DFT results

[DFT (r2SCAN)] tetragonal NaReO4 (sodium rhenate(VII)) (space group I41/a), (001) facet, 8.7 Å thick: surface energy = 0.24 J/m^2
[TPSS] tetragonal Mg3BN3 (magnesium boronitride) (space group P4/mmm), (110) facet, 6.5 Å thick (remark: doubtful: it includes the strain energy of another functional's geometry): surface energy = 0.74 J/m^2
[optB88-vdW] tetragonal Sc2ZrZn(110) slab (space group P4/mmm), 9.0 Å thick (remark: doubtful: it includes the strain energy of another functional's geometry): surface energy = 1.38 J/m^2
[PBEsol+SOC] cubic VMnRuCo(110) slab (space group F-43m), 4.1 Å thick (remark: doubtful: it includes the strain energy of another functional's geometry): surface energy = 2.66 J/m^2